Simulation summary

## Sr2Pd2Pt (Immm, No. 71)
DFT-r2SCAN results
magnitude of e²qQ/h at the Pd site: 193 MHz
highest zero-field quadrupole resonance frequency of the Pd nuclei: 56.4 MHz

## MgGa3Sn (Pmmn, No. 59)
DFT-r2SCAN results
ΔEf: 0.09 eV/atom

## Tl5UTe4 (C2/m)
r2SCAN+rVV10 results
n(Tl 6s) per atom summed over filled states: 1.7
occupied Tl 6s band center relative to the Fermi level: -5.84 eV
n(Tl 6p) per atom summed over filled states: 1.2
n(U 6d) per atom summed over filled states: 2.1
n(U 5f) per atom summed over filled states: 3.1
occupied U 5f band center relative to the Fermi level: -0.52 eV

## TiNiSi-type YbPdSb, 121Sb Mössbauer spectrum
DFT-r2SCAN results
Sb IS vs. InSb: 1.85 mm/s
eQV_zz(Sb): -3.87 mm/s
antimony electric field gradient (Vzz): 8.83 ×10²¹ V/m²
antimony electric field gradient (EFG) asymmetry parameter: 0.26

## KMoF4 (P-1, No. 2)
r2SCAN+U results
mean K Bader volume: 20.2 Å³
mean Mo Bader volume: 12.9 Å³
mean F Bader volume: 15.7 Å³

## C12H14O10 (P-1, No. 2)
r2SCAN+rVV10 results
n(C 2p) per atom summed over filled states: 2.5
DOS-weighted average of E − E_VBM over occupied C 2p states: -4.71 eV
n(H 1s) per atom summed over filled states: 0.6
DOS-weighted average of E − E_VBM over occupied H 1s states: -5.98 eV
n(O 2p) per atom summed over filled states: 4.7
DOS-weighted average of E − E_VBM over occupied O 2p states: -3.48 eV

## MgAu14Sn (Amm2)
DFT-r2SCAN results
ρλ figure of merit along the worst transport axis: 14.7 ×10⁻¹⁶ Ω m²

## LaCuMgTe3 (P21/m, No. 11)
r2SCAN+rVV10 results
energy above hull (E_hull): 29 meV per atom
cohesive energy Ec: 4.08 eV/atom
density ρ: 6.04 g cm⁻³
heat of formation with spin-orbit effects included: -1.127 eV/atom

## Ti2VGa2 (P4/mbm, No. 127)
DFT-r2SCAN results
relative change in magnetic moment per unit volumetric strain, (dM/M)/(dV/V): 1.18
bulk modulus of elasticity: 126 GPa

## PbMgSn2Cl8 (P2/m, No. 10)
r2SCAN+rVV10 shifted to the HSE06 gap results
index of refraction for c-polarized light (589 nm): 2.11
a-axis refractive index at 589 nm: 2.11
b-axis refractive index at 589 nm: 2.14

## Co3Sb4O6F6 (R3)
r2SCAN+U results
cobalt electric field gradient (Vzz): 10.0 ×10²¹ V/m²
cobalt electric field gradient (EFG) asymmetry parameter: 0.66
magnitude of e²qQ/h at the Co site: 102 MHz
highest zero-field quadrupole resonance frequency of the Co nuclei: 20.9 MHz

## Sc8PdGa2 (C2/m, No. 12)
DFT-r2SCAN results
shortest Sc–Pd distance: 2.70 angstrom
shortest Sc–Ga distance: 2.80 angstrom

## BaPd12B6 (R-3m)
DFT-r2SCAN results
n(Ba 5p) per atom summed over filled states: 6.0
occupied Ba 5p band center relative to the Fermi level: -13.55 eV
n(Pd 4d) per atom summed over filled states: 9.2
occupied Pd 4d band center relative to the Fermi level: -3.65 eV
n(B 2p) per atom summed over filled states: 2.3
occupied B 2p band center relative to the Fermi level: -4.44 eV

## ScZr2Au6 (C2/m)
DFT-r2SCAN results
ε2 at 3 eV excluding the intraband (Drude) term: 12
ε2 at 5 eV excluding the intraband (Drude) term: 14

## Rb3CeBi3S8 (R-3m, No. 166)
DFT-HSE06 results
calculated energy gap: 2.16 eV

## MgGaAl4 (Cmmm, No. 65)
DFT-r2SCAN results
hyperbolic bandwidth: 0.00 eV
mean ε2 over 800–2500 nm (interband only, no Drude term): 74

## LaYAgAu (Amm2)
DFT-r2SCAN results
elastic tensor component C44: 0.3 GPa
elastic tensor component C55: 28.2 GPa
elastic tensor component C66: 35.2 GPa

## Rb2CePd3F12 (R-3m, No. 166)
DFT-r2SCAN results
electron DOS mass mde: 22 m_e
effective density of states in the conduction band at 300 K: 2.6e+21 cm⁻³
energy offset of the second conduction band from the first: 0.05 eV
hole mass: 4.4 m_e
density of states effective mass of holes: 8.5 m_e
effective density of states in the valence band at 300 K: 6.3e+20 cm⁻³

## Sr2PtAuN (P4/mmm, No. 123)
DFT-r2SCAN results
D(EF): 0.37 per eV per atom

## La3MgIr2 (Ibam, No. 72)
DFT-r2SCAN results
real part ε1 of the complex permittivity for 633 nm light: -3.0
imaginary part of the dielectric constant at a wavelength of 633 nm: 11

## NdGdS3 (Cmcm, No. 63)
r2SCAN shifted to the HSE06 gap results
remark: 4f levels left out
calculated absorption onset energy minus bandgap: 1.11 eV
direct absorption edge (α = 10 μm⁻¹): 3.14 eV
coefficient of direct absorption for 589 nm light: 0.088 per μm
photovoltaic efficiency limit of a 0.5 μm film from direct optical transitions: 8.0 %

## Y2NiIr4Ge3 (P-4m2, No. 115)
DFT-r2SCAN results
ρλ figure of merit along the worst transport axis: 70.8 ×10⁻¹⁶ Ω m²
spin polarization P of the electric current: 25 %

## Zr2NiRh (Amm2, No. 38)
DFT-r2SCAN results
nickel electric field gradient (Vzz): 3.30 ×10²¹ V/m²
nickel electric field gradient (EFG) asymmetry parameter: 0.51
magnitude of e²qQ/h at the Ni site: 12.9 MHz
highest zero-field quadrupole resonance frequency of the Ni nuclei: 6.75 MHz
rhodium electric field gradient (Vzz): 7.14 ×10²¹ V/m²
rhodium electric field gradient (EFG) asymmetry parameter: 0.45

## Co2As2O7 (P1)
r2SCAN+U results
electron DOS mass mde: 0.39 m_e
effective density of states in the conduction band at 300 K: 6e+18 cm⁻³
splitting between the lowest CB and the next like-spin CB: 0.69 eV
hole mass: 43 m_e
density of states effective mass of holes: 19 m_e
effective density of states in the valence band at 300 K: 2e+21 cm⁻³

## Y4CoPd (C2/c)
DFT-r2SCAN results
maximum integrated spin magnetization within an atomic sphere: 1.16 μ_B

## Cr2CoB2 (Cmmm, No. 65)
DFT-r2SCAN results
D(EF): 0.43 per eV per atom

## Ti3GaCN (P-3m1, No. 164)
DFT-r2SCAN results
n(Ti 3d) per atom summed over filled states: 2.7
occupied Ti 3d band center relative to the Fermi level: -2.88 eV
n(Ga 4s) per atom summed over filled states: 1.2
occupied Ga 4s band center relative to the Fermi level: -6.12 eV
n(Ga 4p) per atom summed over filled states: 2.3
occupied Ga 4p band center relative to the Fermi level: -2.73 eV

## Ni2Se (Cmcm, No. 63)
r2SCAN+rVV10 results
ΔEf: -0.18 eV/atom

## KFeZrS3 (Cmcm, No. 63)
DFT-r2SCAN results
n(K 3p) per atom summed over filled states: 6.0
occupied K 3p band center relative to the Fermi level: -14.77 eV
n(Fe 3d) per atom summed over filled states: 6.6
occupied Fe 3d band center relative to the Fermi level: -2.93 eV
n(Zr 4d) per atom summed over filled states: 2.8
n(S 3p) per atom summed over filled states: 4.8

## SbP3Se9 (Cc, No. 9)
DFT-HSE06 results
calculated energy gap: 1.83 eV

## PbNiTeO6 (P-31c)
DFT-HSE06 results
calculated energy gap: 2.34 eV

## Ti2Ru3Al (P4/mmm, No. 123)
DFT-r2SCAN results
elastic tensor component C11: 428 GPa
elastic tensor component C12: 124 GPa
elastic tensor component C13: 130 GPa
elastic tensor component C33: 424 GPa
elastic tensor component C44: 86.0 GPa
elastic tensor component C66: 107 GPa